{"compound": "CaNbVO6", "space_group": "Cm", "method": "PET-OMat-S+D3(BJ) (machine-learned potential)", "remark": "doubtful: the cell and its end members may not have kept one structure", "energy of mixing from CaV2O6 and CaNb2O6 in the C2/m structure [meV/atom]": 3.141}